Simulation summary

crystal, symmetry, case, theory, remark, result
conversion of [RuO(OH)₄] to [RuO₂(H₂PO₄)(OH)(H₂O)] in water with uptake of H₃PO₄ and release of H₂O, -, "ligand, in any protonation state: phosphate", ωB97M-V/SMD//B3LYP-D4 with 12 explicit outer waters, "not checked against measurements, and ωB97M-V/SMD's mean absolute error on binding constants is 2.5 log units; a structure keeps a stray imaginary mode; a closed shell was kept, though an open one is lower", log10(Keq) at T = 25 °C -0.5; ΔrG° at 25 °C 3.1 kJ/mol
B1 ZnO with 1 substitutional Be on the Zn sublattice per 16-formula-unit supercell, -, stress-free, LDA, not checked against measurements, energy relative to 0.937 wurtzite ZnO + 0.063 wurtzite BeO 304.7 meV per formula unit
"thermal ALD of CuAl2 on Al/Cu-terminated θ-CuAl2(101) from Cu(acac)2, then Al(CH3CH(CH2)CH3)3", -, "doses: 10 Pa for 2 s then 100 Pa for 10 s, with 5 s purges, acac: acetylacetonate", a mean-field microkinetic model on RPBE//rev-vdW-DF2 (worse than guessing on published processes), "this model missed its lab check; growth from the precursor alone may be false; the precursor already loosens a ligand as it lands; the model has no sink for the precursor's carbon, so any that stays limits growth; saturation is unsure, as dense layers rebuild the surface; no growth of CuAl2, with solid C favoured; that may be false, as this functional puts deposition too far uphill", net Al deposition per ALD cycle at 200 °C 0.00 atoms/nm²; net Cu deposition per ALD cycle at 200 °C 0.00 atoms/nm²; net Al deposition per ALD cycle at 300 °C 0.00 atoms/nm²; net Cu deposition per ALD cycle at 300 °C 0.00 atoms/nm²; net Al deposition per ALD cycle at 400 °C 0.00 atoms/nm²; net Cu deposition per ALD cycle at 400 °C 0.00 atoms/nm²
corundum (Al₂O₃), -, "(F_O + Zr_Al) complex, charge -1, spin 1/2, about C1 symmetry, nucleus: Al with 5 O at 1.89 to 2.05 Å, 3.06 Å from the atom with the most spin", r2SCAN on HSE06 geometries, -, aluminum-27 nuclear quadrupole coupling eQV_zz/h -10.3 MHz; spin-up minus spin-down electron count in the atom's Voronoi cell 0.011 electrons
HfO2, Pca21, "W on Hf's site, charge +1, spin 1/2, about C1 symmetry, nucleus: W with 7 O at 1.93 to 2.20 Å, part of the defect and with the most spin", HSE06, the electron may be partly the host's own, spin-up minus spin-down electron count in the atom's Voronoi cell 0.759 electrons; integrated s spin density inside the atomic PAW sphere 0.041 electrons; p-projected spin magnetization within the atom's PAW sphere 0.003 electrons; d contribution to the site's PAW-sphere spin magnetisation 0.744 electrons
Ni, Fm3̄m, "B at a vacancy trap site, ferromagnetic, vacancies in equilibrium, under 1 bar each of B2H6 and H2, if no compound forms", r2SCAN on rescaled RPBE geometries, "not checked against measurements; this functional tends to overestimate metals' moments; beyond the dilute limit, so only a formal value", base-10 logarithm of the solid solubility of boron at 400 °C in atoms per matrix atom 0.4; base-10 logarithm of the solid solubility of boron at 800 °C in atoms per matrix atom 3.0
amorphous InZnO_x (In/Zn = 1/1), -, "Zn atom (bonded to 5 O and 1 H; to 5 O without the defect; 2.13 Å from the defect) at interstitial H (charge -1; as H on metal; nearest metals Zn at 1.7 Å, Zn at 1.7 Å, Zn at 2.1 Å, In at 3.4 Å and Zn at 3.5 Å)", r2SCAN, such values missed their lab check; a learned potential made the glass; usually not the lowest form at this charge; includes a lasting rearrangement of the glass, ⁶⁷Zn C_Q 27.5 MHz; electric field gradient asymmetry parameter 0.40
diffusion of the pair of substitutional Ag and a vacancy on Ru sites in bulk CsCl-type RuAl, -, -, PBEsol, not checked against measurements, Em 2.33 eV
α-cristobalite SiO₂(101) surface with 4.9 single silanol groups/nm², -, "reaction O-W(NtBu)2(NMe2)* + N2H4 → O-W(NtBu)2(NHNH2)* + HNMe2 (co-reactant's ligand exchange; following O-H* + W(NtBu)2(NMe2)2 → O-W(NtBu)2(NMe2)* + HNMe2; the grafted W is bonded to one O of the surface), 1.63 nm² cell", r2SCAN+rVV10, -, "vacuum-aligned highest occupied eigenvalue of the slab in the final state without any gas-phase product -5.76 eV; lowest unoccupied energy level of the product slab with respect to vacuum, without any gaseous by-product -1.79 eV; Δμz per cell (z outward, surface after the step minus surface before, any gaseous product removed) 0.05 e Å"
"*CH₃CH₂I → *C₂H₅ + *I on PF₃*-precovered Ir(111), 2.9 PF₃* nm⁻²", -, 1.03 nm² cell, harmonic transition-state theory on r2SCAN+rVV10//rev-vdW-DF2, the same calculation in rev-vdW-DF2 missed its lab check on clean surfaces' barriers; any barrier to entering the layer is left out, decadic logarithm of the reactive sticking coefficient at 300 °C in the absence of blocking by the layer 0.0
amorphous GaZnO_x (Ga/Zn = 1/1), -, "O atom (bonded to 1 Ga and 2 Zn; 2.90 Å from the defect) at an O vacancy holding one H (charge -1; as H on metal; the missing O was bonded to 2 Ga and 1 Zn; nearest metals Ga at 1.2 Å, Ga at 1.7 Å, Zn at 2.7 Å, Ga at 3.5 Å and Zn at 3.6 Å)", HSE06 on r2SCAN geometries, such values missed their lab check; a learned potential made the glass; metals trap two of the electrons, oxygen-17 quadrupolar coupling C_Q 4.84 MHz
3C-SiC, -, "point defect Cr_Si, charge +1, 1 unpaired electron, no free-carrier scattering, 1e20 defects/cm³", r2SCAN + T-matrix and Boltzmann transport, this method missed its lab check on dopants that give free carriers; leaves out scattering by the defect's spin or reorientation, mean rate of pure mass-difference scattering of phonons by defects at 2 THz 0.051 ns⁻¹; mean rate of pure mass-difference scattering of phonons by defects at 3 THz 0.30 ns⁻¹; mean rate of pure mass-difference scattering of phonons by defects at 4 THz 1.2 ns⁻¹; mean rate of pure mass-difference scattering of phonons by defects at 6 THz 14 ns⁻¹; mean rate of pure mass-difference scattering of phonons by defects at 8 THz 79 ns⁻¹; mean rate of pure mass-difference scattering of phonons by defects at 12 THz 37 ns⁻¹
β-PbF₂(111) surface, -, "reaction Pb(acac)* + F* + Hacac(g) → Pb(acac)2* + HF(g) at a top Pb atom (originally bonded to 7 F), 1.35 nm² cell", RPBE//r2SCAN+rVV10, not checked against measurements; a state may be metastable; may include a rearrangement of the surface, reaction energy of ligand uptake 0.41 eV
TaN(001)/amorphous Al₂O₃/TaN(001), -, mean line of the regular Ta atoms inside the electrode in a stack, r2SCAN ΔSCF, "one small model of the interface; the stack has a lower, rebuilt form", shift in Ta 4f core-electron binding energy (CEBE) on going from TaF₅ gas (vacuum-level zero) to the solid (Fermi-level zero) -11.77 eV
RhSi, Pnma, "Os migration by the interstitial mechanism, axes b < a < c", r2SCAN, not checked against measurements, "Em along [010] 1.60 eV; migration barrier within the (001) plane 2.48 eV; barrier to long-range 3D migration 2.54 eV; dissolution energy of Os at the rate-limiting saddle point (reference: bulk osmium) 5.19 eV; energy of the true interstitial relative to the lowest-energy configuration, in which it occupies a host site 0.54 eV; interstitial migration energy Em along a path that never takes a substitutional site 1.83 eV"
ordered AlSb₀.₅As₀.₅, P4̄m2, "point defect Ba_Al, an ordered alloy", HSE06, "spin-orbit coupling matters here, and is left out; not checked against measurements", (0/-1) defect level above the top of the valence band 0.57 eV; (0/-1) defect level below the bottom of the conduction band 0.77 eV
an α-In2Se3-type monolayer of Ga2Se3, -, "at -4% biaxial strain, uniform polarization reversal at fixed lattice, starting with the fourfold metal below and sixfold above, s is the path length over all atoms", r2SCAN+rVV10, not checked against measurements, "zX,mid − (zM1 + zM2)/2 at s = 2.1 Å 0.00 angstrom"
amorphous InZnO_x (In/Zn = 1/5), -, "O atom (bonded to 4 Zn; 2.33 Å from the defect) at an O vacancy holding one H (charge +1; as H on metal; the missing O was bonded to 1 In and 3 Zn; nearest metals Zn at 2.1 Å, Zn at 2.2 Å, Zn at 2.4 Å, In at 2.4 Å and Zn at 3.1 Å)", HSE06 on r2SCAN geometries, such values missed their lab check; a learned potential made the glass, oxygen-17 quadrupolar coupling C_Q -2.42 MHz
dissociation of Ru(C₆H₆)(chd)* into Ru(C₆H₆)* and chd* on Ru(101̄5), -, "chd: 1,3-cyclohexadiene", r2SCAN+rVV10//rev-vdW-DF2, "the same calculation in rev-vdW-DF2 missed its lab check; an adsorbate's ring lies on the surface, and has nearly left its metal; the barrier may be too low, as DFT didn't follow the whole path; DFT didn't follow the whole path", energy barrier for the surface reaction from the adsorbed initial state 0.41 eV
"shorted Ga₀.₆₇Sc₀.₃₃N thin-film capacitor (wurtzite structure, (0001) orientation) with ZrB₂(0001) electrodes terminated by zirconium", -, "8 cation planes thick, ordered alloy with zigzag chains of the rarer cation, AlB2-type ZrB2 strained to fit the film, single domain", r2SCAN+rVV10, not checked against measurements; an interface reacted, out-of-plane strain ε33 at the film's midplane (reference: bulk at the same in-plane lattice) 0.6 %
AlCl on the Al/Rh-terminated (110) surface of RhAl at an initial Cl coverage of 5.9 atoms nm⁻², -, 1.01 nm² cell, rev-vdW-DF2, this method missed its lab check on clean surfaces; an adsorbed state may be short-lived, Ead (negative = bound) -2.47 eV; adsorption energy penalty vs. the clean surface (positive = weaker binding) 0.56 eV
non-crystalline Ga₂O₃, -, "Ga atom (bonded to 4 O; to 5 O without the defect; 2.29 Å from the defect) at an O vacancy (charge +2; the missing O was bonded to 4 Ga; nearest metals Ga at 2.1 Å, Ga at 2.2 Å, Ga at 2.3 Å, Ga at 2.5 Å and Ga at 3.4 Å)", LAK on r2SCAN geometries, such values missed their lab check; a learned potential made the glass, gallium-71 quadrupolar coupling C_Q -22.9 MHz
amorphous InGaZnO4 (cooled at 3 K/ps), -, "H atom (neighbours Zn at 1.87 Å (which has 3 O), In at 1.94 Å (5 O); nearest O at 2.64 and 2.66 Å) at an O vacancy holding one H (charge +1; as H on metal; the missing O was bonded to 2 In and 2 Zn; nearest metals Zn at 1.9 Å, In at 2.0 Å, Zn at 2.3 Å, In at 2.4 Å and Ga at 3.4 Å)", LAK on r2SCAN geometries, "such values missed their lab check, which had only other elements; a learned potential made the glass", C_Q (e²qQ/h) of ²H 0.049 MHz; electric field gradient asymmetry parameter 0.18
exchange reaction RuH₂Cl₂(g) + SiH₄(g) → RuH₃Cl(g) + SiH₃Cl(g), -, -, ωB97X-D3(BJ), -, length of the newly formed Si–Cl bond in the second product 2.05 angstrom; second-product Mayer bond order for the newly created Si–Cl bond 1.13; Hirshfeld atomic charge of Si in the second reaction product 0.34 e